{"compound": "hydroxylated α-Al2O3 (0001) facet with bridge-bonded OH at a surface concentration of 15.3/nm²", "system": "C atom (in a molecule with no bond to the surface; bonded to 3 H and O) of intact adsorbed MeOH, coverage 0.73 per nm²", "method": "PBEsol ΔSCF on r²SCAN+rVV10 geometries", "remark": "not checked against measurements", "core-level C 1s binding-energy shift (relative to C bonded to 3 H and O in gaseous MeOH) [eV]": -1.49}
{"compound": "TiN(100) (clean surface)", "system": "reaction Mo(MeCp)(CO)2(NO) → Mo(MeCp)(CO)2(NO)* (between the inhibitors; Mo(MeCp)(CO)2(NO) = dicarbonyl(methylcyclopentadienyl)(nitrosyl)molybdenum) at a full inhibitor layer of acetylacetone (enol) (bound by Hacac → C5H7O2* + ½ H2; 3.4 per nm²), less one molecule per cell,, 1.78 nm² cell, gas at 10 Pa", "method": "transition-state theory on r²SCAN+rVV10", "remark": "not checked against measurements; from a constrained structure, not a true saddle; the top may be a constrained point on the way into the layer; with estimated vibrations", "log10 of the prefactor of the reaction from the adsorbed state in s⁻¹ (250 °C)": 11.1, "log10 of the rate constant of the reaction from the adsorbed state in s⁻¹ (250 °C)": 7.0}
{"compound": "InGaZnO4 in the amorphous state", "system": "O atom (neighbours Ga at 1.87 Å (which has 3 O), Ga at 2.00 Å (5 O), In at 2.07 Å (4 O); 2.39 Å from the defect) at an O vacancy (charge +1; the missing O was bonded to 2 In, 1 Ga and 1 Zn; nearest metals Ga at 1.7 Å, In at 2.4 Å, Zn at 2.6 Å, In at 2.8 Å and Zn at 3.2 Å)", "method": "LAK on r²SCAN geometries", "remark": "not checked against measurements; a learned potential made the glass; this form is never the stable one in HSE06", "isotropic ¹⁷O hyperfine coupling [MHz]": -62.5, "principal ¹⁷O hyperfine value (smallest in size) [MHz]": -49.7, "principal ¹⁷O hyperfine value (middle in size) [MHz]": -50.4, "principal ¹⁷O hyperfine value (largest in size) [MHz]": -87.3}
{"compound": "interstitial O near the interface of amorphous HfO2 on amorphous In3GaZn2O8", "system": "1.8 Å into the amorphous In3GaZn2O8 from interface 1, bonded to 1 Hf + 1 In + 1 O at charge +2, bonded to 2 Hf + 1 Zn at charge -2", "method": "HSE06 hybrid DFT", "remark": "one site in one model; a metastable level; its depth differs with its charge; this method missed its lab check", "transition level above valence band of amorphous In3GaZn2O8 (-1/-2) [eV]": 1.23, "transition level below conduction band of amorphous In3GaZn2O8 (-1/-2) [eV]": 1.03, "transition level above valence band of amorphous HfO2 (-1/-2) [eV]": 1.57, "transition level below conduction band of amorphous HfO2 (-1/-2) [eV]": 3.98}
{"compound": "hydroxylated m-ZrO2(-111), bridging OH coverage 4.5 nm⁻²", "system": "reaction [C4H10O3P]H* + MoCl5 → [C4H10O3P]MoCl4* + HCl at a full inhibitor layer of butylphosphonic acid (bound by BuPO3H2 + OH* → PC4H10O3* + H2O; 4.5 per nm²), less one molecule per cell,, 1.33 nm² cell", "method": "r²SCAN+rVV10", "remark": "not checked against measurements; a chelated product may be lower; the reference layer relaxed to a lower form; the separated products may be too high", "reaction energy (from the separated reactants to the separated products) [eV]": 0.04}
{"compound": "Mg-doped wurtzite ZnO with Mg on 16.7% of cation sites", "system": "(0001) film at -3% biaxial strain, one quasi-random Zn40Mg8O48 cell", "method": "DFT-LDA", "remark": "not checked against measurements", "longitudinal sound speed along c at open circuit [km/s]": 7.39}
{"compound": "AlN(0001), with three F for every four top Al atoms", "system": "Cl atom (in AlCl2; bonded to Al, and to Al of the surface) of reacted AlCl3 (split into AlCl2 (on Al and F) and Cl (on Al)), coverage 1.00 per nm²", "method": "r²SCAN ΔSCF on r²SCAN+rVV10 geometries", "remark": "not checked against measurements; the slab has an unscreened polarization field; other products may be lower", "core-level Cl 2p3/2 binding-energy shift (relative to Cl bonded to Al in gaseous AlCl3) [eV]": -0.08, "initial-state part of the Cl 2p3/2 shift (relative to Cl bonded to Al in gaseous AlCl3) [eV]": 1.27, "final-state (screening) part of the Cl 2p3/2 shift (relative to Cl bonded to Al in gaseous AlCl3) [eV]": -1.35}
{"compound": "perovskite SrTiO3 with 1 Bi for Sr and 1 Li for Sr in 8 formula units", "system": "lowest arrangement found, stress-free, space group P4mm, pseudocubic axes a ≤ b ≤ c", "method": "r²SCAN+rVV10", "remark": "not checked against measurements; the cell is polar, so this may be a frozen ferroelectric's response; omits the quantum motion that keeps real SrTiO3 non-polar; includes local shifts around the defects", "ionic polarization from formal charges [μC/cm²]": 36.8}
{"compound": "a-InGaZnO (In:Ga:Zn = 3:2:1)", "system": "Ga atom (bonded to 4 O; 3.86 Å from the defect) at an O vacancy (charge +2; the missing O was bonded to 2 In and 1 Ga; nearest metals In at 2.0 Å, In at 2.4 Å, Ga at 2.6 Å, Ga at 3.0 Å and Ga at 3.4 Å)", "method": "r2SCAN meta-GGA", "remark": "not checked against measurements; a learned potential made the glass; without the cell's charged background, about 0.2 eV higher per unit of positive charge; with the core hole its sign may differ", "initial-state Ga 1s binding-energy shift (relative to its element's mean in the defect-free film) [eV]": -0.04, "initial-state Ga 1s binding-energy shift (relative to the same atom without the defect) [eV]": -0.01}
{"compound": "asymmetric 73° grain boundary (1 0 -1)/(2 -1 -9) in D023 Al3Zr", "method": "LAK + Landauer transport", "remark": "the same calculation in r2SCAN missed its lab check on pure metals' clean boundaries", "specific resistance [fΩ m²]": 3.17, "mean electron reflection probability (incident from the (1 0 -1) grain) [%]": 59.1, "mean electron reflection probability (incident from the (2 -1 -9) grain) [%]": 52.9, "Landauer conductance per area [×10¹⁵ S/m²]": 0.1769}
{"compound": "reaction Ti(C6H6)2(g) + 3 [Al(CH3)2Cl]2(g) + 9/2 H2(g) → Al3Ti(s) + 3 Al(CH3)Cl2(g) + 2 C6H6(g) + 9 CH4(g)", "method": "ωB97M-V with measured sublimation enthalpies and rev-vdW-DF2's formation energy of the solid", "remark": "this method missed its lab check", "reaction enthalpy at 298 K [eV]": -2.79}
{"compound": "(0001)-oriented α-quartz (SiO2) with surface fluorine at an areal density of 9.7 atoms/nm²", "system": "etch step (*O)2SiF2 + HF(g) → (*O)SiF3 + *OH (HF breaking the Si-O back bond), 1.44 nm² cell", "method": "r²SCAN+rVV10", "remark": "not checked against measurements", "adsorption energy before reaction (negative if bound) [eV]": -0.32, "reaction energy (from the separated reactants to the product) [eV]": -0.11, "reaction energy (from the separated reactants to the product, at the best site found) [eV]": -0.44}
{"compound": "2H-MoS2 (space group P63/mmc) doped with 2.3×10²¹ cm⁻³ niobium occupying 12.5% of the molybdenum sites", "system": "bulk layered crystal, periodic array of neutral dopants, at the undoped r2SCAN+rVV10 lattice, no spin-orbit coupling", "method": "r²SCAN on r²SCAN+rVV10 geometries", "remark": "the same calculation in HSE06 missed its lab check; the band is ill-defined at some k-points", "optical effective mass of the holes [m_e]": 0.929, "unscreened plasma energy [eV]": 1.85}
{"compound": "clean (111) surface of copper", "system": "inhibitor layer of hexafluoroacetylacetone (enol) (bound by Hhfac → C5HO2F6* + ½ H2), 1.48 nm² cell", "method": "optB88-vdW//r²SCAN+rVV10", "remark": "r2SCAN+rVV10 missed its lab check on layers' densities and losses", "reaction energy per added molecule (from 0 to 0.7 per nm²) [eV]": -0.47, "reaction energy per added molecule (from 0.7 to 1.3 per nm²) [eV]": -0.84, "reaction energy per added molecule (from 1.3 to 2 per nm²) [eV]": -1.08, "reaction energy per added molecule (from 2 to 2.7 per nm²) [eV]": -0.70, "reaction energy per added molecule (from 2.7 to 3.4 per nm²) [eV]": 0.82}
{"compound": "CHC* → CH* + C* on Si-terminated PtSi(011) (b < a < c setting)", "method": "harmonic transition-state theory on optB88-vdW//rev-vdW-DF2", "remark": "the same calculation in rev-vdW-DF2 missed its lab check on barriers; the surface itself rearranges; only an estimate, as no saddle converged", "log10 of the forward rate constant in s⁻¹ (200 °C)": -15.5, "log10 of the forward rate constant in s⁻¹ (300 °C)": -10.9, "log10 of the forward rate constant in s⁻¹ (400 °C)": -7.6, "log10 of the backward rate constant in s⁻¹ (300 °C, per site at unit coverages)": 7.9}
{"compound": "Si-terminated fluorite CoSi2(111) / 4 atomic planes of hcp Ru(0001) / Si-terminated fluorite CoSi2(111) junction", "system": "listed from the bottom up, matched at 7:13:7 surface cells, strained by up to 1.3%, each crystal's close-packed rows turned from the last one's by 5° then 5°, the two leads aligned", "method": "RPBE", "remark": "the same calculation in r2SCAN missed its lab check; an idealized interface", "work of adhesion (between the Ru and the upper CoSi2) [J/m²]": 3.23}
{"compound": "clean Ge(001)-2×1", "system": "reaction Si2H6(g) → Si2H5* + H* (dissociative adsorption; Si2H5 goes to the Sn atom and H to the Ge atom) at neighbouring atoms of two dimers in one row (bare Ge and bare Sn), 2.56 nm² cell", "method": "RPBE//r²SCAN+rVV10", "remark": "r2SCAN+rVV10 missed its lab check on barriers", "activation barrier (from the adsorbed state) [eV]": 0.55, "transition-state energy (relative to the separated reactants) [eV]": 0.96, "reverse barrier [eV]": 1.17, "overall barrier (largest rise from any state to a later one) [eV]": 0.96}
{"compound": "ScGe", "space_group": "Cmcm", "system": "r2SCAN structure, axes c < a < b", "method": "LAK + Boltzmann transport with a constant relaxation time", "remark": "the same calculation in r2SCAN missed its lab check on Hall coefficients for a constant mean free path; so anisotropic that a polycrystal's value can lie far from the mean", "ordinary weak-field Hall coefficient at 295 K (negative if electron-like) (field along a) [×10⁻¹⁰ m³/C]": -0.559, "ordinary weak-field Hall coefficient at 295 K (negative if electron-like) (field along b) [×10⁻¹⁰ m³/C]": 4.51, "ordinary weak-field Hall coefficient at 295 K (negative if electron-like) (field along c) [×10⁻¹⁰ m³/C]": 10.3, "ordinary weak-field Hall coefficient at 295 K (negative if electron-like) (averaged over directions) [×10⁻¹⁰ m³/C]": 4.76}
{"compound": "gaseous RuO2⁺", "system": "doublet, cation of: ruthenium dioxide", "method": "ωB97X-D3(BJ)", "zero-point energy [eV]": 0.150}
{"compound": "intermediate formed en route from RhCl(CO)2 and Si2Cl6 to Rh(SiCl3)(CO)2 and SiCl4 in the gas phase", "system": "singlet, whose only reacting bonds are the old Rh-Cl and the new Rh-Si", "method": "ωB97X-D3(BJ)", "entropy at 298 K and 1 bar relative to the separated reactants [J/(mol K)]": -182.4, "Rh-Cl distance (additional bond between the two reactants) [Å]": 3.14, "Rh-Cl Mayer bond order (additional bond between the two reactants)": 0.13, "Rh-Si distance (additional bond between the two reactants) [Å]": 2.26, "Rh-Si Mayer bond order (additional bond between the two reactants)": 0.96, "total Hirshfeld charge on the first reactant's atoms [e]": 0.12}
{"compound": "gaseous MoFCl3⁻", "system": "quartet, anion of: trichlorofluoromolybdenum", "method": "ωB97X-D3(BJ)", "lowest Hirshfeld spin population on one Cl atom": 0.11, "highest Hirshfeld spin population on one Cl atom": 0.14}
{"compound": "bare monoclinic HfO2(-111)", "system": "surface Hf atom (bonded to 6 O, and to F of the adsorbate; 1.3 Å below the adsorbate-free surface's top heavy atom; one of 2 alike) beside reacted SiF4 (split into F3Si (on Hf and O) and F (on Hf)), coverage 0.76 per nm²", "method": "r²SCAN ΔSCF on r²SCAN+rVV10 geometries", "remark": "its lab check passed, but had no case like this; other products may be lower; less sure for a transition metal in a compound", "core-level Hf 4f7/2 binding-energy shift (relative to the substrate's own line) [eV]": 0.10, "initial-state part of the Hf 4f7/2 shift (relative to the substrate's own line) [eV]": -0.07, "final-state (screening) part of the Hf 4f7/2 shift (relative to the substrate's own line) [eV]": 0.17}
{"compound": "In", "space_group": "I4/mmm", "system": "cleavage on the (110) plane, body-centred tetragonal structure, cut between atomic planes 2.28 Å apart", "method": "r2SCAN meta-GGA", "remark": "in r2SCAN the structure is unstable, or nearly so, even before it's strained", "density of broken bonds [per nm²]": 34.8, "longitudinal elastic stiffness along the plane's normal [GPa]": 52}
{"compound": "intact Si–O bond near the amorphous HfO2/amorphous SiO2 interface", "system": "1.3 Å into the amorphous SiO2 from interface 1, total charge 0, reaction: Si-O + H2O → Si-OH + H-O", "method": "HISS", "remark": "one path at one site in one model; not checked against measurements", "energy of the initial state relative to the neutral site alone and H2O in the gas [eV]": -0.36, "energy of the transition state relative to the neutral site alone and H2O in the gas [eV]": 3.58, "energy of the final state relative to the neutral site alone and H2O in the gas [eV]": 2.55}
{"compound": "near-interfacial V_O in an amorphous Al2O3/InGaZn4O7 bilayer, both layers amorphous", "system": "1.4 Å into the amorphous InGaZn4O7 from interface 2, total charge +1, reaction: H in the O vacancy → the vacancy + H on a nearby anion", "method": "r²SCAN + transition-state theory with a kT/h prefactor", "remark": "one path at one site in one model; the products have a lower arrangement; not checked against measurements", "log10 of the zero-point-corrected reverse rate per second (at 125 °C)": 5.6, "log10 of the zero-point-corrected reverse rate per second (at 400 °C)": 8.8}
{"compound": "3-layer MoS2 with AbA BcB CaC stacking", "system": "sites lettered from the bottom, anions in capitals, doped by two symmetric gates, carriers at 300 K, atoms held fixed, steps are vacuum above minus below, each extrapolated to the plane midway between the outermost atoms", "method": "rev-vdW-DF2 with spin-orbit coupling", "remark": "the same calculation in r2SCAN+rVV10 missed its lab check", "electrostatic potential step with 3×10¹³ electrons per cm² [mV]": -35.4}
{"compound": "gas-phase oxidative-addition pathway from RhCl(PF3)2 + N2H4 to Rh(NH2)2Cl(PF3)2", "method": "ωB97X-D3(BJ)", "remark": "a species has a lower, rearranged form; the path may end in a higher isomer of the product; a species is a high-lying triplet, not what would really form", "N-N distance (broken bond, in the product) [Å]": 3.86, "N-N Mayer bond order (broken bond, in the product)": 0.14, "Rh-N distance (new bond in the product) [Å]": 1.94, "Rh-N Mayer bond order (new bond in the product)": 1.01, "Hirshfeld charge on the Rh in the product [e]": 0.30}
{"compound": "gas-phase reaction Sr(NMe2)2 → Sr(NMe2) + NMe2", "method": "a collision-limit estimate on r²SCAN-D4//PBE0-D3(BJ)", "remark": "not checked against measurements", "log10 of an upper bound on the high-pressure rate constant in s⁻¹ (200 °C)": -6.3, "log10 of an upper bound on the high-pressure rate constant in s⁻¹ (300 °C)": -1.9, "log10 of an upper bound on the high-pressure rate constant in s⁻¹ (400 °C)": 1.2}
{"compound": "perovskite CaTiO3 with 1 Mg for Ti and 2 La for Ca in 8 formula units", "system": "lowest arrangement found, stress-free, space group P1, pseudocubic axes a ≤ b ≤ c", "method": "DFT-LDA", "remark": "not checked against measurements; the perovskite cell's tilts and polarity may come from its cation order", "mean bond angle at the anions that join octahedra [degrees]": 154.1, "largest deviation of a cell angle from 90° [degrees]": 0.9}
{"compound": "CH3NCCH2 adsorbed on Si-terminated IrSi(011) (axes b < a < c)", "method": "detailed balance with unit sticking on rev-vdW-DF2", "remark": "this method missed its lab check on binding energies", "log10 of the desorption rate constant in s⁻¹ (200 °C)": -8.2, "log10 of the desorption rate constant in s⁻¹ (300 °C)": -3.5, "log10 of the desorption rate constant in s⁻¹ (400 °C)": -0.2}
{"compound": "reaction Ru(tmm)(CO)3* → Ru(CO)3* + tmm* on Ru(0001) precovered with 7.5 H per nm²", "system": "1.59 nm² cell, tmm: trimethylenemethane", "method": "harmonic transition-state theory on RPBE//rev-vdW-DF2", "remark": "DFT didn't follow the whole path; may be too fast, as any rise to the separated fragments isn't counted", "log10 of the reaction probability per collision from the gas (300 °C, if the layer doesn't block it)": -4.2}
{"compound": "free-standing (0001) film of 6 cation layers cut from layered hexagonal (P63/mmc) GaN", "system": "indexed on a 3.3 × 3.3 × 4.7 Å cell, bare", "method": "r²SCAN on r²SCAN+rVV10 geometries", "remark": "not checked against measurements", "surface energy (mean of both faces) [J/m²]": 0.41, "energy relative to the bulk wurtzite (P63mc) phase [meV per cation]": 579.3, "energy of the crystal that it was cut from relative to the bulk wurtzite (P63mc) phase [meV per cation]": 498.2, "magnitude of the difference between its faces' vacuum levels [eV]": 0.01}